DFT results

Task: estimate the r2SCAN+rVV10 result for the point defect Hf_Ta (8-fold site) in tantalum selenide (Ta2Se) in P4/nmm (1 in 16) (remark: doubtful: it includes the strain energy of another functional's geometry).
Answer: ΔE_sub -1.20 eV

Task: estimate the PBEsol result for the (010) surface plane of VW intermetallic in Cmmm (11.0 Å film).
Answer: electron work function 4.89 eV